Ta3Ru3AgAl (Pmm2), on the lattice of Mo3Ru3AgAl by PBEsol+DMFT → largest lasting moment of a d shell in the paramagnet 0.146 μB, largest instantaneous moment of a d shell 1.545 μB, mass enhancement of the quasiparticles 1.108